First-principles data

Crystal; Case; Method; Remark; Sphere-projected s population difference for the same atom (defective minus defect-free)
amorphous In-Ga-Zn-O (In:Ga:Zn = 3:1:2); "In atom (with a share of the trapped electrons; neighbours O at 2.18, 2.24 and 2.33 Å; nearest metal Zn at 3.04 Å; 1.95 Å from the defect) at an O vacancy holding one H (charge -1; as H on metal; the missing O was bonded to 3 In; nearest metals In at 1.9 Å, In at 2.2 Å, In at 2.2 Å, Zn at 3.5 Å and Zn at 3.5 Å)"; DFT-r2SCAN; "a learned potential made the glass; it may ionize in a larger cell; metals trap two of the electrons, and in HSE06 such forms are almost never as stable as charge +1; includes a lasting rearrangement of the glass"; 0.34
amorphous In-Zn oxide (In:Zn = 1:2); "In atom (with a share of the trapped electrons; neighbours O at 2.14, 2.15, 2.19 and 2.43 Å; nearest metal Zn at 2.61 Å; 1.64 Å from the defect) at an O vacancy (charge 0; the missing O was bonded to 1 In and 3 Zn; nearest metals Zn at 1.6 Å, In at 1.6 Å, Zn at 2.2 Å, Zn at 2.8 Å and In at 3.3 Å)"; DFT-r2SCAN; "a learned potential made the glass; it may ionize in a larger cell"; 0.11
amorphous Ga-Zn oxide (Ga:Zn = 5:1); "Zn atom (with a share of the trapped electrons; neighbours O at 1.95, 2.08 and 2.39 Å; nearest metal Ga at 2.36 Å; 2.25 Å from the defect) at interstitial H (charge -1; as a hydroxyl; nearest metals Zn at 2.2 Å, Ga at 2.6 Å, Ga at 2.7 Å, Ga at 2.8 Å and Ga at 2.9 Å)"; DFT-r2SCAN; "a learned potential made the glass; metals trap two of the electrons; includes a lasting rearrangement of the glass"; 0.13
a-In-Zn-O (cation ratio In:Zn = 1:5); "Zn atom (with a share of the trapped electrons; neighbours O at 1.98, 2.05 and 2.12 Å; nearest metal Zn at 2.37 Å; 2.39 Å from the defect) at interstitial H (charge -1; as a hydroxyl; nearest metals Zn at 2.4 Å, Zn at 2.5 Å, Zn at 2.7 Å, Zn at 2.8 Å and Zn at 2.8 Å)"; DFT-r2SCAN; "a learned potential made the glass; it may ionize in a larger cell; metals trap two of the electrons, and in HSE06 such forms are almost never as stable as charge +1"; 0.08
a-In-Ga-O (cation ratio In:Ga = 2:1); "Ga atom (with a share of the trapped electrons; neighbours O at 1.86, 1.87 and 1.99 Å; nearest metal In at 2.64 Å; 4.09 Å from the defect) at interstitial H (charge -1; as a hydroxyl; nearest metals In at 2.5 Å, Ga at 2.6 Å, In at 2.6 Å, In at 2.7 Å and In at 3.3 Å)"; DFT-r2SCAN; "a learned potential made the glass; metals trap two of the electrons, and in HSE06 such forms are almost never as stable as charge +1"; 0.12
amorphous In-Ga-Zn-O (In:Ga:Zn = 1:2:1); "In atom (with a share of the trapped electrons; neighbours O at 2.17, 2.26, 2.27 and 2.43 Å; nearest metal Zn at 2.80 Å; 1.64 Å from the defect) at an O vacancy (charge 0; the missing O was bonded to 1 In and 2 Zn; nearest metals Zn at 1.6 Å, In at 1.6 Å, Zn at 1.9 Å, Ga at 3.4 Å and Ga at 3.6 Å)"; DFT-r2SCAN; a learned potential made the glass; 0.15
amorphous In-Ga-Zn-O (In:Ga:Zn = 2:1:3); "In atom (with a share of the trapped electrons; neighbours O at 2.06, 2.19, 2.30 and 2.64 Å; nearest metal In at 2.73 Å; 1.56 Å from the defect) at an O vacancy with one H 2.2 Å away (charge -1; as H on metal; the missing O was bonded to 1 Ga and 2 Zn; the metals nearest to the vacant site are In at 1.6 Å, In at 1.8 Å, Ga at 2.5 Å, Zn at 2.6 Å and Zn at 3.2 Å)"; DFT-r2SCAN; "a learned potential made the glass; the structure isn't a minimum in HSE06; metals trap two of the electrons, and in HSE06 such forms are almost never as stable as charge +1; includes a lasting rearrangement of the glass"; 0.14
low-density a-InGaZnO4 (ρ = 5.53 g/cm³); "Ga atom (with a share of the trapped electrons; neighbours O at 1.87, 1.87 and 2.04 Å; nearest metal Zn at 2.40 Å; 1.45 Å from the defect) at an O vacancy with one H 2.7 Å away (charge -1; as H on metal; the missing O was bonded to 1 Ga and 2 Zn; the metals nearest to the vacant site are Ga at 1.4 Å, Zn at 1.8 Å, Ga at 2.9 Å, Zn at 3.4 Å and Ga at 3.7 Å)"; DFT-r2SCAN; "a learned potential made the glass; metals trap two of the electrons, and in HSE06 such forms are almost never as stable as charge +1"; 0.12
a-In-Ga-O (cation ratio In:Ga = 3:1); "In atom (with a share of the trapped electrons; neighbours O at 2.04, 2.23, 2.25, 2.37 and 2.39 Å; nearest metal In at 2.87 Å; 1.96 Å from the defect) at an O vacancy (charge 0; the missing O was bonded to 3 In and 1 Ga; nearest metals In at 1.8 Å, In at 2.0 Å, Ga at 2.1 Å, In at 2.7 Å and Ga at 3.7 Å)"; DFT-r2SCAN; "a learned potential made the glass; it may ionize in a larger cell"; 0.08
amorphous In-Ga-Zn-O (In:Ga:Zn = 3:2:1); "Ga atom (with a share of the trapped electrons; neighbours O at 1.86, 1.87 and 1.89 Å; nearest metal In at 2.53 Å; 1.68 Å from the defect) at an O vacancy holding one H (charge -1; as H on metal; the missing O was bonded to 2 In and 1 Ga; nearest metals Ga at 1.7 Å, In at 1.8 Å, In at 2.2 Å, Ga at 3.1 Å and Ga at 3.4 Å)"; DFT-r2SCAN; "a learned potential made the glass; it may ionize in a larger cell; metals trap two of the electrons, and in HSE06 such forms are almost never as stable as charge +1"; 0.11
amorphous In-Ga-Zn oxide (In:Ga:Zn = 1:4:1); "In atom (with a share of the trapped electrons; neighbours O at 2.14, 2.19, 2.25 and 2.58 Å; H at 2.10 Å; nearest metal Ga at 2.63 Å; 1.72 Å from the defect) at an O vacancy holding one H (charge -1; as H on metal; the missing O was bonded to 1 In and 2 Ga; nearest metals In at 1.7 Å, Ga at 1.9 Å, Ga at 1.9 Å, Ga at 3.2 Å and Ga at 3.6 Å)"; DFT-r2SCAN; "a learned potential made the glass; metals trap two of the electrons, and in HSE06 such forms are almost never as stable as charge +1"; 0.12
amorphous In-Ga-Zn-O (In:Ga:Zn = 4:2:3); "In atom (with a share of the trapped electrons; neighbours O at 2.10, 2.22, 2.24, 2.37 and 2.45 Å; nearest metal In at 2.82 Å; 2.13 Å from the defect) at an O vacancy holding one H (charge -1; as H on metal; the missing O was bonded to 2 In and 2 Zn; nearest metals In at 1.7 Å, In at 2.1 Å, Zn at 2.3 Å, Zn at 2.3 Å and In at 3.2 Å)"; DFT-r2SCAN; "a learned potential made the glass; metals trap two of the electrons, and in HSE06 such forms are almost never as stable as charge +1"; 0.09
a-Ga-Zn-O (cation ratio Ga:Zn = 1:1); "Ga atom (with a share of the trapped electrons; neighbours O at 1.84, 1.91 and 2.04 Å; nearest metal Zn at 2.41 Å; 4.08 Å from the defect) at interstitial H (charge -1; as a hydroxyl; nearest metals Zn at 2.2 Å, Ga at 2.5 Å, Zn at 2.5 Å, Zn at 2.7 Å and Ga at 3.0 Å)"; DFT-r2SCAN; "a learned potential made the glass; metals trap two of the electrons"; 0.13
amorphous In-Ga-Zn-O (In:Ga:Zn = 3:1:1); "In atom (with a share of the trapped electrons; neighbours O at 2.13, 2.20 and 2.30 Å; nearest metal In at 2.93 Å; 3.19 Å from the defect) at interstitial H (charge -1; as a hydroxyl; nearest metals Ga at 2.6 Å, Ga at 2.7 Å, In at 2.7 Å, In at 2.8 Å and In at 3.2 Å)"; DFT-r2SCAN; "a learned potential made the glass; metals trap two of the electrons, and in HSE06 such forms are almost never as stable as charge +1"; 0.20
a-In-Ga-O (cation ratio In:Ga = 1:2); "In atom (with a share of the trapped electrons; neighbours O at 2.19, 2.21, 2.26, 2.29 and 2.44 Å; nearest metal Ga at 2.58 Å; 2.74 Å from the defect) at interstitial H (charge -1; as a hydroxyl; nearest metals Ga at 2.4 Å, In at 2.7 Å, Ga at 2.8 Å, Ga at 3.1 Å and Ga at 3.2 Å)"; DFT-r2SCAN; "a learned potential made the glass; metals trap two of the electrons, and in HSE06 such forms are almost never as stable as charge +1; includes a lasting rearrangement of the glass"; 0.12
amorphous In-Ga-Zn-O (In:Ga:Zn = 2:3:1); "Ga atom (with a share of the trapped electrons; neighbours O at 1.86, 1.92, 2.01 and 2.35 Å; nearest metal In at 2.76 Å; 3.54 Å from the defect) at an O vacancy holding one H (charge -1; as H on metal; the missing O was bonded to 2 In, 1 Ga and 1 Zn; nearest metals In at 2.1 Å, Zn at 2.1 Å, Ga at 2.3 Å, In at 2.9 Å and Ga at 3.4 Å)"; DFT-r2SCAN; "a learned potential made the glass; it may ionize in a larger cell; metals trap two of the electrons, and in HSE06 such forms are almost never as stable as charge +1"; 0.12
amorphous In-Ga-Zn-O (In:Ga:Zn = 1:3:6); "In atom (with a share of the trapped electrons; neighbours O at 2.12, 2.42 and 2.55 Å; H at 1.90 Å; nearest metal Ga at 2.74 Å; 1.69 Å from the defect) at an O vacancy with one H 2.4 Å away (charge -1; as H on metal; the missing O was bonded to 2 In, 1 Ga and 1 Zn; the metals nearest to the vacant site are In at 1.7 Å, Ga at 1.9 Å, Zn at 2.3 Å, In at 2.6 Å and Zn at 3.4 Å)"; DFT-r2SCAN; "a learned potential made the glass; it may ionize in a larger cell; metals trap two of the electrons, and in HSE06 such forms are almost never as stable as charge +1"; 0.19